Calculated properties

Compound & Symmetry & Method & Remark & Result \\
\hline
orthorhombic ordered Ta$_{0.5}$Nb$_{0.5}$As & Imm2 & DFT-PBEsol & - & calculated band gap 0.00 eV \\
tetragonal PbHgS$_2$ & I-42d & DFT-r2SCAN & doubtful & hole conductivity effective mass (directional harmonic mean) 3.369 mₑ \\
tetragonal CoNi$_6$Ga & P4/mmm & DFT-PBEsol & - & enthalpy of formation -0.15 eV per atom \\
triclinic C$_8$H$_6$I$_4$ & P-1 & DFT (LDA) & - & atomic volume 15.6 Å³/atom \\